DFT results

Q: What does HSE06 on r²SCAN geometries give for an O atom (bonded to 2 In, 1 Ga and 1 Zn; 3.68 Å from the defect) at interstitial H (charge +1; as a hydroxyl; nearest metals Zn at 2.3 Å, Ga at 2.5 Å, In at 2.6 Å, Zn at 2.8 Å and In at 2.9 Å) in a-InGaZnO4 at a low density of 5.53 g/cm³ (remark: such values missed their lab check; a learned potential made the glass)?
A: The quadrupole coupling C_Q of ¹⁷O is -3.44 MHz.